Computed values

[r²SCAN] AuAg (Pmma), (0 0 1) facet, d_slab = 5.0 Å: surface energy = 0.81 J/m²
[EAM (force field)] Pd2Ni3 (R-3m), (10-11) facet, d_slab = 6.8 Å: surface energy = 1.72 J/m²
[GGA-PBEsol] SrB2C2 (P4/mbm), (1 0 0) facet, d_slab = 10.8 Å: surface energy = 2.08 J/m²
[r²SCAN] KGdTe4 (P4/nbm), (1 0 0) facet, d_slab = 10.1 Å: surface energy = 0.41 J/m²
[GGA-PBEsol] Pd2CuSn4 (R-3m), (0001) facet, d_slab = 9.0 Å: surface energy = 0.85 J/m²
[HISS+SOC] TiPt2Al (P4/mmm), (1 1 0) facet, d_slab = 6.0 Å (remark: doubtful: it includes the strain energy of another functional's geometry): surface energy = 1.90 J/m²
[GGA-PBEsol] TiRuRhZn (P4mm), (1 1 0) facet, d_slab = 8.6 Å: surface energy = 2.31 J/m²
[HSE] BeCdSe2 (Pmn21), (100) surface, 7.8 Å film: surface energy = 0.28 J/m²
[r²SCAN] In3Al2Sb5 (Imm2), (100) surface, 4.5 Å film: surface energy = 0.43 J/m²
[HSE] Y2InN (Cmcm), (0 0 1) facet, d_slab = 9.6 Å (remark: doubtful: it includes the strain energy of another functional's geometry): surface energy = 0.95 J/m²
[GGA-PBEsol] EuPdGe3 (I4mm), (100) surface, 8.9 Å film: surface energy = 0.89 J/m²
[DFT-LDA] ordered Cd0.4Zn0.6S0.4Se0.6 (Imm2), (1 0 0) facet, d_slab = 8.0 Å (remark: doubtful: it includes the strain energy of another functional's geometry): surface energy = 0.48 J/m²
[HSE] Nb4AlC2As (P-6m2), (11-20) facet, d_slab = 6.4 Å (remark: doubtful: it includes the strain energy of another functional's geometry): surface energy = 2.56 J/m²
[GGA-PBEsol] Mn4FeNi5 (C2/m), (1 1 0) facet, d_slab = 7.7 Å: surface energy = 2.21 J/m²
[HSE] NiAs-type CoS (P63/mmc), (10-10) facet, d_slab = 11.4 Å (remark: doubtful: it includes the strain energy of another functional's geometry): surface energy = 0.60 J/m²
[HSE] TiTaMo4 (Cmmm), (0 1 0) facet, d_slab = 9.5 Å (remark: doubtful: it includes the strain energy of another functional's geometry): surface energy = 4.42 J/m²
[GGA-PBEsol] Y5PtZn4 (P4/mmm), (110) surface, 7.5 Å film: surface energy = 1.20 J/m²
[optPBE-vdW] RaCrS2 (P4/nmm), (0 0 1) facet, d_slab = 9.1 Å (remark: doubtful: it includes the strain energy of another functional's geometry): surface energy = 0.42 J/m²
[SevenNet-0 (machine-learned potential)] PtPdSi4 (R-3m), (11-20) facet, d_slab = 8.2 Å: surface energy = 0.57 J/m²
[PET-OMat-S (machine-learned potential)] LaYAg2 (P4/mmm), (1 1 0) facet, d_slab = 10.3 Å: surface energy = 0.71 J/m²
[HISS] Nb4W5 (I4/mmm), (100) surface, 14.4 Å film (remark: doubtful: it includes the strain energy of another functional's geometry): surface energy = 4.05 J/m²
[HSE] ordered Zr0.5Ti0.5AsTe (Imm2), (1 0 0) facet, d_slab = 3.6 Å (remark: doubtful: it includes the strain energy of another functional's geometry): surface energy = 0.70 J/m²
[HSEsol] Cs3H2F (I4/mmm), (1 0 0) facet, d_slab = 10.8 Å (remark: doubtful: it includes the strain energy of another functional's geometry): surface energy = 0.23 J/m²
[rev-vdW-DF2] Ba2Ca3Ag2 (C2/m), (1 1 0) facet, d_slab = 12.6 Å (remark: doubtful: it includes the strain energy of another functional's geometry): surface energy = 0.57 J/m²
[DFT-LDA] BaPt3 (R-3m), (10-10) facet, d_slab = 6.6 Å (remark: doubtful: it includes the strain energy of another functional's geometry): surface energy = 1.89 J/m²
[HSE] double perovskite La2ZnPtO6, (0 1 0) facet, d_slab = 11.4 Å (remark: doubtful: it includes the strain energy of another functional's geometry): surface energy = 1.38 J/m²
[PET-OMAD-S (machine-learned potential)] Sr5N2S2 (C2/m), (0 1 0) facet, d_slab = 7.3 Å: surface energy = 0.63 J/m²
[GGA-PBEsol] ordered InAs0.4Sb0.6 (Cm), (0 1 0) facet, d_slab = 4.5 Å: surface energy = 0.39 J/m²
[MACE-MPA-0 (machine-learned potential)] MgCo5Ga4 (P4/mmm), (1 1 0) facet, d_slab = 4.1 Å: surface energy = 1.42 J/m²
[HSE] SrBeAsH (P3m1), (11-20) surface, 7.9 Å film: surface energy = 0.78 J/m²
[PET-MAD-S 1.6 (machine-learned potential)] PdBiAs (P213), (001) surface, 12.7 Å film: surface energy = 0.63 J/m²
[GGA-PBEsol] Sc2Ni6B (Fm-3m), (1 1 1) facet, d_slab = 13.0 Å: surface energy = 1.82 J/m²